First-principles data

Compound, Space group, Case, lab value, Functional, Remark, Calculated band gap [eV]
monoclinic In₂Ga₈As₅Sb₅, "Cm, #8", "(001)-plane biaxial strain: +2%, cell clamped out of plane", -, DFT (PBE), doubtful: the gap is so narrow that the bands may be crossed or inverted, 0.05
monoclinic niobium pentoxide, "P2₁/m, #11", +2.4% strain applied along the [100] axis, unstrained Nb2O5 (amorphous): band gap 3.4 eV, HSE06@PBE, -, 4.56